formula, space group, system, theory, result, measured
orthorhombic copper silver sulfide, No. 63, -3.6% equibiaxial strain in (010), r2SCAN, lowest optical phonon at the zone centre (negative if imaginary) 32.17 cm⁻¹, -
dhcp gold, -, -, EAM (force field), lowest optical phonon at the zone centre (negative if imaginary) 34.08 cm⁻¹, -
rhombohedral Y2Sc2InN5, No. 160, -, PET-OMAD-S (machine-learned potential), lowest optical phonon at the zone centre (negative if imaginary) 86.69 cm⁻¹, -
LaSc2BiO6, R32, -, SevenNet-0 (machine-learned potential), lowest optical phonon at the zone centre (negative if imaginary) -128.2 cm⁻¹, -
hexagonal Mn2PtNiSb2, No. 189, -, PET-OMat-S (machine-learned potential), lowest optical phonon at the zone centre (negative if imaginary) -38.22 cm⁻¹, -
tetragonal GaAl2PAs2, No. 119, +1% equibiaxial strain in (001), PBE, lowest optical phonon at the zone centre (negative if imaginary) 83.89 cm⁻¹, -
SnSi3, Fmm2, +1% uniaxial strain along [001], PET-MAD-S 1.6 (machine-learned potential), lowest optical phonon at the zone centre (negative if imaginary) 112.9 cm⁻¹, -
trigonal AlGaN2, No. 156, -1% equibiaxial strain in (11-20), r2SCAN+rVV10, lowest optical phonon at the zone centre (negative if imaginary) 189.1 cm⁻¹, -
rhombohedral ZrSi2N4, No. 160, +3.6% equibiaxial strain in (0001), PBEsol, lowest optical phonon at the zone centre (negative if imaginary) -69.58 cm⁻¹; mean electronic relative permittivity 7.626; long-wavelength refractive index (mean over directions) 2.761; birefringence (extraordinary less ordinary index) 0.058, -
wurtzite cadmium(II) selenide, -, -, PBE, lowest optical phonon at the zone centre (negative if imaginary) 30.66 cm⁻¹, -
CuGaW2O8, P2, -, PBEsol, lowest optical phonon at the zone centre (negative if imaginary) 99.10 cm⁻¹, -
orthorhombic cadmium dichloride, No. 58, -, PBEsol, lowest optical phonon at the zone centre (negative if imaginary) 52.35 cm⁻¹; mean electronic relative permittivity 3.918; long-wavelength refractive index (mean over directions) 1.980, "CdCl2 (R-3m): refractive index 1.85 (at 589 nm, middle principal value)"
monoclinic PtPdSi2, No. 6, -, PET-OMat-S (machine-learned potential), lowest optical phonon at the zone centre (negative if imaginary) 37.84 cm⁻¹, -
CdZn3S3Se, Pm, +1.5% biaxial strain in the (001) plane, PBEsol, lowest optical phonon at the zone centre (negative if imaginary) 50.67 cm⁻¹; mean electronic relative permittivity 6.428; long-wavelength refractive index (mean over directions) 2.535, -
D022 niobium trialuminide, -, under uniaxial strain of +1.2% in the [001] direction, PBEsol, lowest optical phonon at the zone centre (negative if imaginary) 169.4 cm⁻¹, -
tetragonal potassium tetrafluorogallate, No. 119, -, PET-MAD-S 1.6 (machine-learned potential), lowest optical phonon at the zone centre (negative if imaginary) -37.39 cm⁻¹, -
tetragonal TiZrO4, No. 115, -, PBEsol, lowest optical phonon at the zone centre (negative if imaginary) -144.9 cm⁻¹; mean electronic relative permittivity 6.962; long-wavelength refractive index (mean over directions) 2.639; birefringence (extraordinary less ordinary index) -0.318, "TiZrO4 (Pbcn): refractive index 2.2 (film, at 500 nm)"
trigonal platinum disulphide, No. 164, under uniaxial strain of -0.5% in the [11-20] direction, PBE+D3(BJ), lowest optical phonon at the zone centre (negative if imaginary) 293.9 cm⁻¹, -
GeSi5, P3m1, +1.5% biaxial strain in the (0001) plane, PBEsol, lowest optical phonon at the zone centre (negative if imaginary) 81.56 cm⁻¹, -
Pb4SSe3, P4/mmm, "-4.5% uniaxial strain along [001], other dimensions held", GFN1-xTB (tight binding), lowest optical phonon at the zone centre (negative if imaginary) -96.70 cm⁻¹, -
tetragonal BaCaTi2O6, No. 121, -, PBEsol, lowest optical phonon at the zone centre (negative if imaginary) -114.3 cm⁻¹, -
rhombohedral Al2AsSb, No. 160, under uniaxial strain of +2% in the [11-20] direction, PET-MAD-S 1.6 (machine-learned potential), lowest optical phonon at the zone centre (negative if imaginary) 61.75 cm⁻¹, -
trigonal Ga3Al3PAs5, No. 156, -, PET-OMat-S (machine-learned potential), lowest optical phonon at the zone centre (negative if imaginary) 40.50 cm⁻¹, -
RhCuAl4, Cmmm, -, PBE, lowest optical phonon at the zone centre (negative if imaginary) -108.5 cm⁻¹, -
Sn3Se2Te, Immm, -, PBE, lowest optical phonon at the zone centre (negative if imaginary) -56.63 cm⁻¹, -
TiW, Cmmm, -1.5% uniaxial strain along [010], PBE, lowest optical phonon at the zone centre (negative if imaginary) 148.1 cm⁻¹, -
Al2CS, R3m, +1% uniaxial strain along [11-20], LDA, lowest optical phonon at the zone centre (negative if imaginary) 143.0 cm⁻¹, -
cubic NiTa2, No. 225, -, PBEsol, lowest optical phonon at the zone centre (negative if imaginary) 160.2 cm⁻¹, -
tetragonal SiGe3, No. 115, -, PBEsol, lowest optical phonon at the zone centre (negative if imaginary) 81.66 cm⁻¹, -
trigonal WMoS2Se2, No. 156, +2% equibiaxial strain in (0001), PBE+D3(BJ), lowest optical phonon at the zone centre (negative if imaginary) 18.06 cm⁻¹, -
orthorhombic BST 50/50, No. 38, +1.2% equibiaxial strain in (001), SevenNet-l3i5+D3(BJ) (machine-learned potential), lowest optical phonon at the zone centre (negative if imaginary) -147.4 cm⁻¹, -
rhombohedral Al5As4Sb, No. 160, -, GFN1-xTB (tight binding), lowest optical phonon at the zone centre (negative if imaginary) -25.94 cm⁻¹, -